DFT results

Calculations on Ca2As2O7 in P-1 with DFT-LDA yield an average electron effective mass of 0.49 mₑ. Calculations on MgScAlHfO6 in R3 with r2SCAN meta-GGA yield an average electron effective mass of 1.97 mₑ. With r2SCAN meta-GGA, we obtain for GaY3N4 in C2/m an average electron effective mass of 0.33 mₑ. Calculations on anticotunnite Li2O (-1.5% isotropic strain within the (100) plane) with AM05 yield an average electron effective mass of 0.79 mₑ. With GLLB-SC, we obtain for BTe in Fmm2 (remark: doubtful) an average electron effective mass of 0.31 mₑ. Calculations on Ag2ZnSiTe4 in I-4 with DFT (PBEsol) yield an average electron effective mass of 0.07 mₑ. Calculations on CsInZnSe2 in Cmme with HSE06 hybrid DFT (remark: doubtful) yield an average electron effective mass of 0.12 mₑ. Calculations on Pb2ScBiO6 in Fm-3m with TASK yield an average electron effective mass of 0.48 mₑ. Calculations on C5H8S3 in C2/c with HSE06+D3 yield an average electron effective mass of 1.93 mₑ. Measurements on unstrained ZnSe (F-43m) find an electron mass of 0.137 m_e (bare mass, polaron effect removed, cyclotron resonance). Calculations on ZnSe in R3m (+1.5% (0001) biaxial strain, out-of-plane dimension fixed) with r2SCAN meta-GGA yield an average electron effective mass of 0.12 mₑ. With LAK, we obtain for SnC in R3m an average electron effective mass of 0.12 mₑ. Calculations on Sn3N4 in Pnma with DFT (PBEsol) yield an average electron effective mass of 0.10 mₑ. Calculations on Cs2CdPH in P21/m with r2SCAN meta-GGA (remark: doubtful) yield an average electron effective mass of 0.45 mₑ. Calculations on Ba2Sc2O5 in C2/m (fixed Sr2Sc2O5 cell) with DFT-LDA yield an average electron effective mass of 0.73 mₑ. With DFT (PBEsol), we obtain for Zn2SiO4 in I-42d (-2% uniaxial strain along [001]) an average electron effective mass of 0.33 mₑ. With r2SCAN meta-GGA, we obtain for Mg2Be2Zn3S7 in Cm an average electron effective mass of 0.44 mₑ. Calculations on KMnSb in P4/nmm with DFT (PBEsol) (remark: doubtful) yield an average electron effective mass of 1.75 mₑ. Calculations on Al5GaP5As in Pmm2 with GLLB-SC yield an average electron effective mass of 0.33 mₑ. Calculations on Ge2SnCl7F in Cm with DFT-LDA yield an average electron effective mass of 0.73 mₑ. Calculations on GaAl2As3 in P3m1 (+2.4% biaxial strain in the (0001) plane) with HSE06 hybrid DFT yield an average electron effective mass of 0.11 mₑ. Calculations on Sr2CaB2Se6 in C2/m with N12 yield an average electron effective mass of 0.90 mₑ. When unstrained BaO (phase not stated) is measured, the electron mass is 0.86 m_e (500 to 700 K, polaron, Hall mobility). With HLE16, we obtain for NiAs-type BaO in P63/mmc (-3% biaxial strain in the (10-10) plane, other dimensions held) an average electron effective mass of 0.67 mₑ. With WC, we obtain for Mg2PbO4 in C2/m an average electron effective mass of 0.25 mₑ. Calculations on PbCd2STe2 in Imm2 with mBEEF yield an average electron effective mass of 0.43 mₑ. Calculations on Bi2Al2Te3S3 in Pm with r2SCAN+rVV10 yield an average electron effective mass of 0.26 mₑ. Calculations on zircon-type LuVO4 (-1% uniaxial deformation along [110]) with r2SCAN meta-GGA yield an average electron effective mass of 1.18 mₑ. Calculations on PbCdZnSe3 in P3m1 with TASK yield an average electron effective mass of 0.74 mₑ. With HSEsol, we obtain for Fr3HF2 in P-3m1 an average electron effective mass of 0.37 mₑ. Calculations on LaYSn2Sb2O12 in P31m with r2SCAN meta-GGA yield an average electron effective mass of 0.53 mₑ. Calculations on C13H6F3I2N in P212121 (at 4 GPa) with rVV10 (remark: doubtful: the cell isn't fully relaxed) yield an average electron effective mass of 3.33 mₑ. Calculations on tetragonal KNbO3 (strained +3.6% in shear between [110] and [001]) with DFT-LDA (remark: doubtful: the cells may differ in a second way, such as a distortion that only some of them made, so their differences needn't come from the stated change) yield an average electron effective mass of 0.41 mₑ. With DFT (PBEsol), we obtain for Na3Ba3Sb2Bi in P-62m (pressure: 3 GPa) an average electron effective mass of 0.20 mₑ.